First-principles data

With r²SCAN + SOC + Boltzmann transport with a constant mean free path, we obtain for Ta2NiSe7 [C2/m] (r2SCAN structure, axes b < a < c) (remark: not checked against measurements; without dispersion, so weakly bound layers or chains may lie too far apart; its Fermi surface is small, so slight doping could change this greatly) a Δρ_⊥/ρ_0 (orbital, averaged over three axes, Bλ = 100 T·nm) of 3.3 %, a Δρ_⊥/ρ_0 (orbital, averaged over three axes, Bλ = 1000 T·nm) of 100 %, an orbital LMR at B × MFP = 100 T nm (mean of three axes) of 1.2 % and an orbital LMR at B × MFP = 1000 T nm (mean of three axes) of 17 %.
With PBEsol + Boltzmann transport with a constant mean free path, we obtain for YPtGe2 [Immm] (r2SCAN structure, axes a < b < c) (remark: not checked against measurements) a Δρ_⊥/ρ_0 (orbital, averaged over three axes, Bλ = 100 T·nm) of 3.4 %, a Δρ_⊥/ρ_0 (orbital, averaged over three axes, Bλ = 1000 T·nm) of 75 %, an orbital LMR at B × MFP = 100 T nm (mean of three axes) of 1.7 % and an orbital LMR at B × MFP = 1000 T nm (mean of three axes) of 28 %.